- Sc2SbO2 in I4/mmm: BLYP (remark: doubtful: it includes the strain energy of another functional's geometry) formation energy per atom -2.68 eV/atom
- Bi2SnHg in P4/mmm: r2SCAN meta-GGA mass density 9.910 g/cc, unit-cell edge length a 4.013 angstrom, unit-cell parameter c 7.672 angstrom, Hg-site bond length averaged over the 10 nearest neighbours 3.662 angstrom
- Al2CdSiO6 in R3: r2SCAN meta-GGA theoretical E_g (direct) 4.375 eV
- MoSeTe in C2/m: rev-vdW-DF2 formation energy per atom -0.44 eV/atom
- Al3Mo4 in Fmmm: MACE-MPA-0 (machine-learned potential) G_H 75.14 GPa, VRH Young's modulus 201.3 GPa, ν_VRH 0.340, longitudinal wave velocity of the polycrystalline aggregate 6.573 km s⁻¹, polycrystalline shear wave velocity 3.237 km s⁻¹, Debye temperature from elastic constants 435.2 K
- Zn3Se2Te in I-4m2, uniaxial [100] strain of +1%: WC+SOC electron effective mass m* 0.07 mₑ
- Sb3N5 in C2/c: HSE06 hybrid DFT mass density 5.264 g/cc, mean nearest-neighbour distance 1.935 angstrom, unit-cell edge length a 10.56 angstrom, unit cell dimension b 5.854 angstrom, unit-cell parameter c 10.23 angstrom, β angle of the conventional unit cell 119.7 °
- Ir3B2 in Imma, uniaxial [001] strain of -1%: MACE-MPA-0 (machine-learned potential) total energy per atom referenced to zero strain 1.256 meV atom⁻¹, applied uniaxial stress (σ > 0 for tension) -3.336 GPa
- Sn3S2Te4 in P3m1, on the lattice of Zr3S2Te4: HSE06+D3(BJ) electronic DOS in a window of about ±0.2 eV centered on the Fermi energy 0.173 states/eV per atom
- Tl2GeClBr5 in I4mm: PET-OMat-S (machine-learned potential) (remark: without LO-TO splitting) maximum zone-center phonon frequency (no LO-TO splitting) 272 cm-1
- Pt5FeZn4 in P4/mmm: PET-OMat-S (machine-learned potential) formation energy per atom -0.50 eV/atom
- Cd5MgS3Te3 in P3m1: DFT (PBEsol) formation energy per atom -0.54 eV/atom
- Rh2PuSi2 in I4/mmm, under biaxial strain of +3% in the (100) plane: MACE-MPA-0 (machine-learned potential) (remark: not the ground state) volume 17.3 Å^3/atom
- Ba3Mn2O7 in Imm2: DFT (PBEsol) volume 13.4 Å^3/atom
- Mo3Ta4 in C2/m, under biaxial strain of -0.5% in the (001) plane: SOGGA11 electronic DOS in a window of about ±0.2 eV centered on the Fermi energy 0.684 states/eV per atom, total energy per atom referenced to zero strain 1.103 meV atom⁻¹, average in-plane stress (tensile positive) -1.751 GPa
- ordered Mg0.75Hg0.25Se in Pmm2: mBEEF theoretical E_g (direct) 1.927 eV
- AlB4N5 in I-4m2, under biaxial strain of -0.5% in the (100) plane: DFT (PBEsol) volume 6.6 Å^3/atom
- Ca6SSe3Te2 in C2/m: DFT (PBEsol) directional harmonic mean hole mass ⟨1/m_h*⟩⁻¹ 0.365 mₑ
- TiMoSiC3 in P3m1: mBEEF (remark: doubtful: it includes the strain energy of another functional's geometry) formation energy per atom 0.05 eV/atom
- Rb3K2LiP2 in R-3m: PET-OMat-S+D3(BJ) (machine-learned potential) volume 30.9 Å^3/atom
- ordered In0.2Sc0.8N in I4/m, under biaxial strain of +0.75% in the (001) plane: r2SCAN meta-GGA strain perpendicular to the (001) plane -0.487 %
- PbPtO3 in Cmcm: MACE-MPA-0+D3(BJ) (machine-learned potential) volume 13.4 Å^3/atom
- ordered Hf0.75Ti0.25TaSi in Amm2: r2SCAN meta-GGA volume 16.8 Å^3/atom
- Al2Mo in P6422: mBEEF theoretical energy band gap 0.00 eV [experiment: Al2Mo (phase not stated): band gap 0 eV (metallic, no gap)]